{"formula": "Au5Ca6In", "sg": "Cmmm", "xc": "r²SCAN", "bandwidth of hyperbolic dispersion [eV]": 0.00, "mean imaginary part of the interband dielectric function from 800 to 2500 nm": 27}
{"formula": "Sr3Al2", "sg": "Cmmm", "xc": "r²SCAN", "bandwidth of hyperbolic dispersion [eV]": 0.00, "mean imaginary part of the interband dielectric function from 800 to 2500 nm": 26}
{"formula": "PS5Y5", "sg": "C2/m", "xc": "r²SCAN", "bandwidth of hyperbolic dispersion [eV]": 0.00, "mean imaginary part of the interband dielectric function from 800 to 2500 nm": 3.8}
{"formula": "AlAuZr2", "sg": "I4/mmm", "xc": "r²SCAN", "bandwidth of hyperbolic dispersion [eV]": 0.00, "mean imaginary part of the interband dielectric function from 800 to 2500 nm": 27}